Calculated properties

Crystal & Space group & Method & Result \\
\hline
cubic IrRhScZr & F-43m, No. 216 & r2SCAN & unscreened plasma energy of free electrons 5.37 eV; lowest plasmon 12.47 eV; plasmonic quality −ε1/ε2 at 633 nm 0.20; sunlight absorbed by an opaque piece 42 %; daylight through a 10 nm film 40 %; mean interband ε2 from 800 to 2500 nm 32 \\
tetragonal Si10VW4 & I4/mmm, No. 139 & r2SCAN & unscreened plasma energy of free electrons 2.73 eV; least unscreened plasma energy over polarisations 2.03 eV; sunlight absorbed by an opaque piece 56 %; daylight through a 10 nm film 24 %; width of hyperbolic range 0.00 eV; mean interband ε2 from 800 to 2500 nm 9.1 \\
MgZrPt & Pnma & r2SCAN & unscreened plasma energy of free electrons 3.30 eV; least unscreened plasma energy over polarisations 3.11 eV; lowest plasmon 14.10 eV; sunlight absorbed by an opaque piece 45 %; daylight through a 10 nm film 33 %; width of hyperbolic range 0.00 eV \\
Sc6RhAs2 & P-62m & r2SCAN & unscreened plasma energy of free electrons 2.03 eV; least unscreened plasma energy over polarisations 1.33 eV; lowest plasmon 15.38 eV; plasmonic quality −ε1/ε2 at 633 nm 0.05; sunlight absorbed by an opaque piece 50 %; daylight through a 10 nm film 43 % \\
monoclinic Nb2NiSe4Te2 & C2/m, No. 12 & r2SCAN+rVV10 & unscreened plasma energy of free electrons 1.95 eV; least unscreened plasma energy over polarisations 0.61 eV; lowest plasmon 19.34 eV; sunlight absorbed by an opaque piece 60 %; daylight through a 10 nm film 40 %; width of hyperbolic range 0.00 eV \\
monoclinic B5La2Ru3 & C2, No. 5 & r2SCAN & unscreened plasma energy of free electrons 1.97 eV; least unscreened plasma energy over polarisations 1.24 eV; lowest plasmon 13.99 eV; sunlight absorbed by an opaque piece 51 %; daylight through a 10 nm film 27 %; width of hyperbolic range 0.00 eV \\
hexagonal B6MoSc2 & P6/mmm, No. 191 & r2SCAN & unscreened plasma energy of free electrons 3.57 eV; least unscreened plasma energy over polarisations 3.33 eV; lowest plasmon 21.93 eV; sunlight absorbed by an opaque piece 46 %; daylight through a 10 nm film 26 %; width of hyperbolic range 0.00 eV \\
hexagonal GaNZr2 & P6_3/mmc, No. 194 & r2SCAN & unscreened plasma energy of free electrons 4.04 eV; least unscreened plasma energy over polarisations 3.79 eV; lowest plasmon 15.38 eV; sunlight absorbed by an opaque piece 44 %; daylight through a 10 nm film 18 %; width of hyperbolic range 0.00 eV \\
Rh2AuZn3 & Cmmm & r2SCAN & unscreened plasma energy of free electrons 4.70 eV; least unscreened plasma energy over polarisations 4.35 eV; lowest plasmon 18.29 eV; plasmonic quality −ε1/ε2 at 633 nm 0.11; sunlight absorbed by an opaque piece 41 %; daylight through a 10 nm film 25 % \\
monoclinic Cu3Ge2Sr & C2/m, No. 12 & r2SCAN & unscreened plasma energy of free electrons 4.41 eV; least unscreened plasma energy over polarisations 3.03 eV; lowest plasmon 14.29 eV; plasmonic quality −ε1/ε2 at 633 nm 0.25; sunlight absorbed by an opaque piece 42 %; daylight through a 10 nm film 35 % \\
cubic FeMn2V & F-43m, No. 216 & r2SCAN & unscreened plasma energy of free electrons 5.11 eV; lowest plasmon 8.82 eV; sunlight absorbed by an opaque piece 45 %; daylight through a 10 nm film 23 %; mean interband ε2 from 800 to 2500 nm 16 \\
rhombohedral GaLaNiRh & R3m, No. 160 & r2SCAN & unscreened plasma energy of free electrons 3.93 eV; least unscreened plasma energy over polarisations 3.01 eV; lowest plasmon 12.23 eV; sunlight absorbed by an opaque piece 40 %; daylight through a 10 nm film 23 %; width of hyperbolic range 0.00 eV \\
Sc2Ir5InB2 & P4/mbm & r2SCAN & unscreened plasma energy of free electrons 1.64 eV; least unscreened plasma energy over polarisations 1.17 eV; lowest plasmon 20.32 eV; sunlight absorbed by an opaque piece 49 %; daylight through a 10 nm film 19 %; width of hyperbolic range 0.00 eV \\
orthorhombic Ag2Cl2I & Immm, No. 71 & r2SCAN+rVV10 & unscreened plasma energy of free electrons 2.68 eV; least unscreened plasma energy over polarisations 0.72 eV; lowest plasmon 2.58 eV; interband onset 0.44 eV; width of clear window above plasmon 2.09 eV; plasmonic quality −ε1/ε2 at 633 nm 2.3 \\
orthorhombic Ga2Mg & Cmmm, No. 65 & r2SCAN & unscreened plasma energy of free electrons 8.96 eV; least unscreened plasma energy over polarisations 8.72 eV; lowest plasmon 13.53 eV; plasmonic quality −ε1/ε2 at 633 nm 1.7; sunlight absorbed by an opaque piece 13 %; daylight through a 10 nm film 11 % \\
Pt5Ag3 & C2/m & r2SCAN & unscreened plasma energy of free electrons 4.98 eV; least unscreened plasma energy over polarisations 3.84 eV; lowest plasmon 23.85 eV; plasmonic quality −ε1/ε2 at 633 nm 0.77; sunlight absorbed by an opaque piece 28 %; daylight through a 10 nm film 25 % \\
PdZn3 & I4/mmm & r2SCAN & unscreened plasma energy of free electrons 7.90 eV; least unscreened plasma energy over polarisations 7.29 eV; lowest plasmon 13.60 eV; plasmonic quality −ε1/ε2 at 633 nm 0.66; sunlight absorbed by an opaque piece 24 %; daylight through a 10 nm film 33 % \\
trigonal Ga2LaRh2Sc & P-3m1, No. 164 & r2SCAN & unscreened plasma energy of free electrons 3.35 eV; least unscreened plasma energy over polarisations 2.36 eV; lowest plasmon 13.53 eV; plasmonic quality −ε1/ε2 at 633 nm 0.17; sunlight absorbed by an opaque piece 45 %; daylight through a 10 nm film 30 % \\
LaYS2 & R-3m & r2SCAN & unscreened plasma energy of free electrons 5.58 eV; least unscreened plasma energy over polarisations 5.52 eV; lowest plasmon 2.97 eV; width of clear window above plasmon 0.00 eV; plasmonic quality −ε1/ε2 at 633 nm 1.8; sunlight absorbed by an opaque piece 31 % \\
tetragonal MgNi7P2 & I4/mmm, No. 139 & r2SCAN & unscreened plasma energy of free electrons 3.83 eV; least unscreened plasma energy over polarisations 3.76 eV; lowest plasmon 20.26 eV; plasmonic quality −ε1/ε2 at 633 nm 0.34; sunlight absorbed by an opaque piece 39 %; daylight through a 10 nm film 25 % \\
orthorhombic IrLa2RhSn4 & Amm2, No. 38 & r2SCAN & unscreened plasma energy of free electrons 4.28 eV; least unscreened plasma energy over polarisations 2.34 eV; lowest plasmon 13.50 eV; sunlight absorbed by an opaque piece 48 %; daylight through a 10 nm film 33 %; width of hyperbolic range 0.00 eV \\
LaIrAl & Pnma & r2SCAN & unscreened plasma energy of free electrons 3.63 eV; least unscreened plasma energy over polarisations 2.50 eV; lowest plasmon 14.11 eV; plasmonic quality −ε1/ε2 at 633 nm 0.04; sunlight absorbed by an opaque piece 42 %; daylight through a 10 nm film 26 % \\
monoclinic La4RhSSe2 & P2/m, No. 10 & r2SCAN+rVV10 & unscreened plasma energy of free electrons 2.54 eV; least unscreened plasma energy over polarisations 1.92 eV; lowest plasmon 11.60 eV; sunlight absorbed by an opaque piece 62 %; daylight through a 10 nm film 57 %; width of hyperbolic range 0.00 eV \\
tetragonal NbRu2Sc & P4/mmm, No. 123 & r2SCAN & unscreened plasma energy of free electrons 4.84 eV; least unscreened plasma energy over polarisations 4.68 eV; lowest plasmon 11.26 eV; sunlight absorbed by an opaque piece 43 %; daylight through a 10 nm film 12 %; width of hyperbolic range 0.00 eV \\